Simulation summary

Crystal, Case, Theory, Remark, Spin population summed over all C atoms [electrons], Spin population summed over all F atoms [electrons], Spin population summed over all Si atoms [electrons]
zinc-blende CSi, "substitutional F on the C site, 3C phase, net charge +2, total spin 1/2, approximate point group C3v", DD-PBE0 on HSE06 geometries, probably depends on the cell's size, 0.18, 0.05, 0.77